Within HSE06 hybrid DFT, a (112̄0) slab of InAlO₃ (R3c) (slab thickness = 10.3 Å) is found to have a calculated minimum direct band gap of 3.475 eV.

Within HSE06 hybrid DFT, AgGaOS (P2₁/c) is found to have a calculated minimum direct band gap of 1.885 eV.